DFT results

| crystal | symmetry | functional | result |
|---|---|---|---|
| Sr2PtGe | P21/m | r2SCAN | density of states at the Fermi level with spin-orbit coupling 0.25 per eV per atom |
| B2Co4Ta | Cmmm | r2SCAN | density of states at the Fermi level with spin-orbit coupling 0.50 per eV per atom; E_coh with spin-orbit coupling 5.75 eV per atom |
| B2Fe4Hf | P42/mnm | r2SCAN | density of states at the Fermi level with spin-orbit coupling 0.50 per eV per atom; E_coh with spin-orbit coupling 5.57 eV per atom |
| CaAuZn2Si | I4mm | r2SCAN | density of states at the Fermi level with spin-orbit coupling 0.28 per eV per atom |
| NbTaZn | Cmmm | r2SCAN | density of states at the Fermi level with spin-orbit coupling 0.54 per eV per atom; E_coh with spin-orbit coupling 5.15 eV per atom |
| Pt12Rh3Zn | P4/mmm | r2SCAN | density of states at the Fermi level with spin-orbit coupling 1.18 per eV per atom; E_coh with spin-orbit coupling 5.04 eV per atom |
| Al2Au2Pr | P4/nmm | r2SCAN | density of states at the Fermi level with spin-orbit coupling 0.45 per eV per atom |
| Se2SrTe | Pm | r2SCAN+rVV10 | density of states at the Fermi level with spin-orbit coupling 0.20 per eV per atom |
| Ba4Bi3LaO12 | Im-3m | r2SCAN | density of states at the Fermi level with spin-orbit coupling 0.18 per eV per atom |
| CuIn2MgTe4 | I-42m | r2SCAN+rVV10 | density of states at the Fermi level with spin-orbit coupling 0.37 per eV per atom |
| Hf6CN | P-31c | r2SCAN | density of states at the Fermi level with spin-orbit coupling 0.68 per eV per atom; E_coh with spin-orbit coupling 6.83 eV per atom |
| Ba2Cu2PSb | P-6m2 | r2SCAN+rVV10 | density of states at the Fermi level with spin-orbit coupling 0.16 per eV per atom |
| Hf2Ta4Al3C3 | C2/c | r2SCAN | density of states at the Fermi level with spin-orbit coupling 0.29 per eV per atom; E_coh with spin-orbit coupling 7.00 eV per atom |
| PtZnGa | P4/nmm | r2SCAN | density of states at the Fermi level with spin-orbit coupling 0.38 per eV per atom |
| CoFe3Pt4 | Pmma | r2SCAN | density of states at the Fermi level with spin-orbit coupling 0.63 per eV per atom; E_coh with spin-orbit coupling 5.16 eV per atom |
| Mg7Au2Sn | I4/mmm | r2SCAN | density of states at the Fermi level with spin-orbit coupling 0.30 per eV per atom |
| CaIr2Zn3 | Cmcm | r2SCAN | density of states at the Fermi level with spin-orbit coupling 0.44 per eV per atom; E_coh with spin-orbit coupling 3.59 eV per atom |
| Mn2AuN | P21/m | r2SCAN | density of states at the Fermi level with spin-orbit coupling 0.34 per eV per atom |
| AuLaSn2 | P21/m | r2SCAN | density of states at the Fermi level with spin-orbit coupling 0.19 per eV per atom |
| Y8Pt3Te4Se | R-3m | r2SCAN+rVV10 | density of states at the Fermi level with spin-orbit coupling 0.61 per eV per atom |
| Hf2MgSc6 | P-6m2 | r2SCAN | density of states at the Fermi level with spin-orbit coupling 0.67 per eV per atom; E_coh with spin-orbit coupling 4.16 eV per atom |
| Au2CrPd5 | I4/mmm | r2SCAN | density of states at the Fermi level with spin-orbit coupling 0.87 per eV per atom |
| LiPuSe4U | Imma | r2SCAN+rVV10 | density of states at the Fermi level with spin-orbit coupling 0.19 per eV per atom |
| Ni2RuTa | P4/mmm | r2SCAN | density of states at the Fermi level with spin-orbit coupling 0.65 per eV per atom; E_coh with spin-orbit coupling 6.01 eV per atom |